Relaxed structures from a DFT study of Pd2Si (P-62m); Fe2P-type structure, in shear on (0001) along [-12-10]

They can include metastable forms, forms that only their symmetry keeps from distorting, and reference structures, such as a clean host or a free molecule. Many lattices were held, and may come from another functional.

The crystal (Pd2Si), relaxed in r2SCAN with its shear strain held at 1.4% and its other strains free:
{"group": "Cm", "cell": {"a": 6.476, "b": 11.217, "c": 3.499, "beta": 90.8}, "sites": [["Pd", "2a", 0.1066, 0.5, 0.4998], ["Pd", "2a", 0.2648, 0, 0.0005], ["Pd", "4b", 0.1967, 0.1967, 0.5001], ["Pd", "4b", 0.3676, 0.3676, 0.9997], ["Si", "2a", 0.5, 0.5, 0.5], ["Si", "4b", 0, 0.3333, 0]]}

The crystal (Pd2Si), relaxed in r2SCAN with its shear strain held at 3.5% and its other strains free:
{"group": "Cm", "cell": {"a": 6.471, "b": 11.204, "c": 3.512, "beta": 92.0}, "sites": [["Pd", "2a", 0.2358, 0.5, 0.9983], ["Pd", "2a", 0.3934, 0, 0.5008], ["Pd", "4b", 0.1324, 0.1324, 0.0008], ["Pd", "4b", 0.3028, 0.3034, 0.4996], ["Si", "2a", 0.0005, 0, 0.5], ["Si", "4b", 0.4999, 0.1666, 0]]}

The crystal (Pd2Si), relaxed in r2SCAN with its shear strain held at 7% and its other strains free:
{"group": "Cm", "cell": {"a": 6.434, "b": 11.198, "c": 3.557, "beta": 93.95}, "sites": [["Pd", "2a", 0.2386, 0.5, 0.9993], ["Pd", "2a", 0.3942, 0, 0.5036], ["Pd", "4b", 0.1334, 0.1324, 0.003], ["Pd", "4b", 0.2979, 0.3048, 0.5026], ["Si", "2a", 0.0026, 0, 0.5021], ["Si", "4b", 0.0009, 0.3334, 0.9919]]}

The crystal (Pd2Si), relaxed in r2SCAN with its shear strain held at 10.5% and its other strains free:
{"group": "Cm", "cell": {"a": 6.369, "b": 11.245, "c": 3.621, "beta": 95.82}, "sites": [["Pd", "2a", 0.1044, 0.5, 0.4912], ["Pd", "2a", 0.2566, 0, 0.9949], ["Pd", "4b", 0.2128, 0.1921, 0.4902], ["Pd", "4b", 0.3637, 0.3674, 0.9939], ["Si", "2a", 0.4939, 0.5, 0.4918], ["Si", "4b", 0.496, 0.1669, 0.0271]]}

The crystal (Pd2Si), relaxed in r2SCAN with its shear strain held at 14% and its other strains free:
{"group": "Cm", "cell": {"a": 6.331, "b": 11.24, "c": 3.696, "beta": 97.61}, "sites": [["Pd", "2a", 0.1039, 0.5, 0.4863], ["Pd", "2a", 0.2524, 0, 0.9898], ["Pd", "4b", 0.2214, 0.1903, 0.4856], ["Pd", "4b", 0.3607, 0.3673, 0.9938], ["Si", "2a", 0.4916, 0.5, 0.4867], ["Si", "4b", 0.494, 0.1672, 0.0391]]}

The crystal (Pd2Si), relaxed in r2SCAN with its shear strain held at 17.5% and its other strains free:
{"group": "Cm", "cell": {"a": 6.302, "b": 11.178, "c": 3.795, "beta": 99.28}, "sites": [["Pd", "2a", 0.1038, 0.5, 0.4817], ["Pd", "2a", 0.2477, 0, 0.9854], ["Pd", "4b", 0.2297, 0.189, 0.4819], ["Pd", "4b", 0.3571, 0.3674, 0.9956], ["Si", "2a", 0.4901, 0.5, 0.4821], ["Si", "4b", 0.4923, 0.1675, 0.0479]]}

The crystal (Pd2Si), relaxed in r2SCAN with its shear strain held at 21% and its other strains free:
{"group": "Cm", "cell": {"a": 6.297, "b": 11.07, "c": 3.896, "beta": 100.87}, "sites": [["Pd", "2a", 0.1043, 0.5, 0.477], ["Pd", "2a", 0.2425, 0, 0.9825], ["Pd", "4b", 0.2377, 0.1878, 0.4793], ["Pd", "4b", 0.3531, 0.3675, 0.9985], ["Si", "2a", 0.4894, 0.5, 0.4783], ["Si", "4b", 0.4911, 0.1676, 0.0533]]}

The crystal (Pd2Si), relaxed in r2SCAN with its shear strain held at 12.25% and its other strains free:
{"group": "Cm", "cell": {"a": 6.347, "b": 11.249, "c": 3.657, "beta": 96.73}, "sites": [["Pd", "2a", 0.104, 0.5, 0.4886], ["Pd", "2a", 0.2544, 0, 0.9922], ["Pd", "4b", 0.2175, 0.191, 0.4875], ["Pd", "4b", 0.3622, 0.3673, 0.9935], ["Si", "2a", 0.4926, 0.5, 0.4891], ["Si", "4b", 0.4949, 0.1671, 0.034]]}

The crystal (Pd2Si), relaxed in r2SCAN with its shear strain held at 15.35% and its other strains free:
{"group": "Cm", "cell": {"a": 6.317, "b": 11.227, "c": 3.732, "beta": 98.27}, "sites": [["Pd", "2a", 0.2494, 0.5, 0.012], ["Pd", "2a", 0.3961, 0, 0.5159], ["Pd", "4b", 0.1407, 0.1327, 0.0057], ["Pd", "4b", 0.2753, 0.3103, 0.5158], ["Si", "2a", 0.0089, 0, 0.5154], ["Si", "4b", 0.0068, 0.3326, 0.9568]]}

The crystal (Pd2Si), relaxed in PBEsol with its shear strain held at 1.4% and its other strains free:
{"group": "Cm", "cell": {"a": 6.469, "b": 11.203, "c": 3.45, "beta": 90.8}, "sites": [["Pd", "2a", 0.2348, 0.5, 0.9993], ["Pd", "2a", 0.3934, 0, 0.5], ["Pd", "4b", 0.1327, 0.1326, 0.0004], ["Pd", "4b", 0.3033, 0.3033, 0.5], ["Si", "2a", 0, 0, 0.5], ["Si", "4b", 0.5, 0.1667, 0]]}

The crystal (Pd2Si), relaxed in PBEsol with its shear strain held at 3.5% and its other strains free:
{"group": "Cm", "cell": {"a": 6.464, "b": 11.191, "c": 3.462, "beta": 92.0}, "sites": [["Pd", "2a", 0.1065, 0.5, 0.4998], ["Pd", "2a", 0.2646, 0, 0.0021], ["Pd", "4b", 0.1971, 0.1966, 0.5], ["Pd", "4b", 0.3674, 0.3674, 0.9989], ["Si", "2a", 0.4995, 0.5, 0.5], ["Si", "4b", 0.0001, 0.3334, 0]]}

The crystal (Pd2Si), relaxed in PBEsol with its shear strain held at 7% and its other strains free:
{"group": "Cm", "cell": {"a": 6.444, "b": 11.15, "c": 3.507, "beta": 93.95}, "sites": [["Pd", "2a", 0.2373, 0.5, 0.9962], ["Pd", "2a", 0.394, 0, 0.5006], ["Pd", "4b", 0.1326, 0.1324, 0.002], ["Pd", "4b", 0.3011, 0.3036, 0.5003], ["Si", "2a", 0.0018, 0, 0.5002], ["Si", "4b", 0.4997, 0.1664, 0.9992]]}

The crystal (Pd2Si), relaxed in PBEsol with its shear strain held at 10.5% and its other strains free:
{"group": "Cm", "cell": {"a": 6.389, "b": 11.138, "c": 3.575, "beta": 95.81}, "sites": [["Pd", "2a", 0.2416, 0.5, 0.9999], ["Pd", "2a", 0.3959, 0, 0.5036], ["Pd", "4b", 0.1343, 0.1323, 0.0053], ["Pd", "4b", 0.2932, 0.3057, 0.5064], ["Si", "2a", 0.0051, 0, 0.5044], ["Si", "4b", 0.0013, 0.3336, 0.9844]]}

The crystal (Pd2Si), relaxed in PBEsol with its shear strain held at 14% and its other strains free:
{"group": "Cm", "cell": {"a": 6.328, "b": 11.14, "c": 3.657, "beta": 97.59}, "sites": [["Pd", "2a", 0.1016, 0.5, 0.4936], ["Pd", "2a", 0.2535, 0, 0.9939], ["Pd", "4b", 0.2171, 0.1919, 0.4874], ["Pd", "4b", 0.3631, 0.3678, 0.9927], ["Si", "2a", 0.4912, 0.5, 0.4899], ["Si", "4b", 0.4966, 0.1668, 0.0312]]}

The crystal (Pd2Si), relaxed in PBEsol with its shear strain held at 17.5% and its other strains free:
{"group": "Cm", "cell": {"a": 6.317, "b": 11.014, "c": 3.756, "beta": 99.25}, "sites": [["Pd", "2a", 0.0967, 0.5, 0.4959], ["Pd", "2a", 0.2482, 0, 0.9881], ["Pd", "4b", 0.2276, 0.1905, 0.4808], ["Pd", "4b", 0.3606, 0.3682, 0.9946], ["Si", "2a", 0.486, 0.5, 0.4894], ["Si", "4b", 0.4963, 0.1664, 0.0379]]}

The crystal (Pd2Si), relaxed in PBEsol with its shear strain held at 12.25% and its other strains free:
{"group": "Cm", "cell": {"a": 6.356, "b": 11.142, "c": 3.613, "beta": 96.71}, "sites": [["Pd", "2a", 0.103, 0.5, 0.4952], ["Pd", "2a", 0.256, 0, 0.9976], ["Pd", "4b", 0.2117, 0.1932, 0.4909], ["Pd", "4b", 0.3646, 0.3677, 0.9936], ["Si", "2a", 0.4931, 0.5, 0.4929], ["Si", "4b", 0.4977, 0.1666, 0.0227]]}

The crystal (Pd2Si), relaxed in PBEsol with its shear strain held at 16.34% and its other strains free:
{"group": "Cm", "cell": {"a": 6.314, "b": 11.077, "c": 3.72, "beta": 98.71}, "sites": [["Pd", "2a", 0.2498, 0.5, 0.0098], ["Pd", "2a", 0.4013, 0, 0.5055], ["Pd", "4b", 0.1384, 0.132, 0.0063], ["Pd", "4b", 0.2763, 0.309, 0.5165], ["Si", "2a", 0.0119, 0, 0.511], ["Si", "4b", 0.0038, 0.3334, 0.9641]]}

The crystal (Pd2Si), relaxed in PBEsol with its shear strain held at 15.19% and its other strains free:
{"group": "Cm", "cell": {"a": 6.317, "b": 11.116, "c": 3.687, "beta": 98.17}, "sites": [["Pd", "2a", 0.1007, 0.5, 0.4933], ["Pd", "2a", 0.252, 0, 0.9921], ["Pd", "4b", 0.2202, 0.1914, 0.4857], ["Pd", "4b", 0.3623, 0.3679, 0.993], ["Si", "2a", 0.4899, 0.5, 0.489], ["Si", "4b", 0.4962, 0.1668, 0.0342]]}

The crystal (Pd2Si), relaxed in RPBE with its shear strain held at 1.4% and its other strains free:
{"group": "Cm", "cell": {"a": 6.57, "b": 11.378, "c": 3.544, "beta": 90.8}, "sites": [["Pd", "2a", 0.1062, 0.5, 0.4998], ["Pd", "2a", 0.2648, 0, 0.0003], ["Pd", "4b", 0.1969, 0.1969, 0.5001], ["Pd", "4b", 0.3676, 0.3676, 0.9998], ["Si", "2a", 0.5, 0.5, 0.5], ["Si", "4b", 0, 0.3333, 0]]}

The crystal (Pd2Si), relaxed in RPBE with its shear strain held at 3.5% and its other strains free:
{"group": "Cm", "cell": {"a": 6.563, "b": 11.366, "c": 3.558, "beta": 92.0}, "sites": [["Pd", "2a", 0.2357, 0.5, 0.9988], ["Pd", "2a", 0.3938, 0, 0.5009], ["Pd", "4b", 0.1325, 0.1324, 0.0006], ["Pd", "4b", 0.3026, 0.3032, 0.4996], ["Si", "2a", 0.0005, 0, 0.5], ["Si", "4b", 0.4999, 0.1666, 0.9999]]}

The crystal (Pd2Si), relaxed in RPBE with its shear strain held at 7% and its other strains free:
{"group": "Cm", "cell": {"a": 6.527, "b": 11.358, "c": 3.603, "beta": 93.95}, "sites": [["Pd", "2a", 0.1055, 0.5, 0.4968], ["Pd", "2a", 0.2618, 0, 0.9998], ["Pd", "4b", 0.2019, 0.1955, 0.4977], ["Pd", "4b", 0.3666, 0.3676, 0.9977], ["Si", "2a", 0.4974, 0.5, 0.4981], ["Si", "4b", 0.4991, 0.1666, 0.0072]]}

The crystal (Pd2Si), relaxed in RPBE with its shear strain held at 10.5% and its other strains free:
{"group": "Cm", "cell": {"a": 6.46, "b": 11.401, "c": 3.668, "beta": 95.82}, "sites": [["Pd", "2a", 0.1042, 0.5, 0.4913], ["Pd", "2a", 0.257, 0, 0.9938], ["Pd", "4b", 0.2124, 0.1926, 0.4906], ["Pd", "4b", 0.3639, 0.3674, 0.9947], ["Si", "2a", 0.4939, 0.5, 0.492], ["Si", "4b", 0.4962, 0.1669, 0.0261]]}

The crystal (Pd2Si), relaxed in RPBE with its shear strain held at 14% and its other strains free:
{"group": "Cm", "cell": {"a": 6.415, "b": 11.402, "c": 3.747, "beta": 97.61}, "sites": [["Pd", "2a", 0.1039, 0.5, 0.4859], ["Pd", "2a", 0.2528, 0, 0.9885], ["Pd", "4b", 0.221, 0.1907, 0.4864], ["Pd", "4b", 0.3609, 0.3673, 0.9946], ["Si", "2a", 0.4915, 0.5, 0.4865], ["Si", "4b", 0.494, 0.1673, 0.0387]]}

The crystal (Pd2Si), relaxed in RPBE with its shear strain held at 17.5% and its other strains free:
{"group": "Cm", "cell": {"a": 6.382, "b": 11.332, "c": 3.852, "beta": 99.26}, "sites": [["Pd", "2a", 0.2517, 0.5, 0.0159], ["Pd", "2a", 0.3962, 0, 0.5184], ["Pd", "4b", 0.1426, 0.1326, 0.0037], ["Pd", "4b", 0.2709, 0.3105, 0.5172], ["Si", "2a", 0.0096, 0, 0.5182], ["Si", "4b", 0.0077, 0.3324, 0.9528]]}

The crystal (Pd2Si), relaxed in RPBE with its shear strain held at 21% and its other strains free:
{"group": "Cm", "cell": {"a": 6.378, "b": 11.221, "c": 3.956, "beta": 100.84}, "sites": [["Pd", "2a", 0.1042, 0.5, 0.4769], ["Pd", "2a", 0.2431, 0, 0.9803], ["Pd", "4b", 0.2373, 0.1882, 0.4799], ["Pd", "4b", 0.3534, 0.3675, 0.9994], ["Si", "2a", 0.489, 0.5, 0.478], ["Si", "4b", 0.4911, 0.1675, 0.053]]}

The crystal (Pd2Si), relaxed in RPBE with its shear strain held at 12.25% and its other strains free:
{"group": "Cm", "cell": {"a": 6.435, "b": 11.406, "c": 3.706, "beta": 96.73}, "sites": [["Pd", "2a", 0.104, 0.5, 0.4886], ["Pd", "2a", 0.2548, 0, 0.9912], ["Pd", "4b", 0.2169, 0.1916, 0.4882], ["Pd", "4b", 0.3624, 0.3673, 0.9944], ["Si", "2a", 0.4926, 0.5, 0.4892], ["Si", "4b", 0.495, 0.1671, 0.0329]]}

The crystal (Pd2Si), relaxed in RPBE with its shear strain held at 15.35% and its other strains free:
{"group": "Cm", "cell": {"a": 6.402, "b": 11.385, "c": 3.784, "beta": 98.26}, "sites": [["Pd", "2a", 0.2489, 0.5, 0.0135], ["Pd", "2a", 0.3962, 0, 0.5159], ["Pd", "4b", 0.1404, 0.1327, 0.0049], ["Pd", "4b", 0.2758, 0.3098, 0.5151], ["Si", "2a", 0.0091, 0, 0.5155], ["Si", "4b", 0.0067, 0.3326, 0.9575]]}
